Computed values

Calculations on CaBiBO₄ in C2/m, monoclinic with TM (remark: doubtful: it includes the strain energy of another functional's geometry) yield a formation energy of -2.3 eV per atom.